## a-HfO2 with a surface OH coverage of 6.7 per nm², reaction O-H* + MoO2Cl2 → O-MoO2Cl* + HCl at a full inhibitor layer of bis(dimethylamino)dimethylsilane (bound by SiMe2(NMe2)2 + H* → SiC4H12N* + C2H7N; 1.7 per nm²), less one molecule per cell,, surface cell area 1.19 nm²
optB88-vdW//r²SCAN+rVV10 results
remark: not checked against measurements; a lower path may exist; from a constrained structure, not a true saddle; includes a rearrangement of the surface; one patch of a glass that a learned potential made; the top may be a constrained point on the way into the layer
apparent activation energy relative to the separated reactants: -0.73 eV
increase in TS energy caused by the inhibitor, relative to the uninhibited surface, each at its best site: 0.23 eV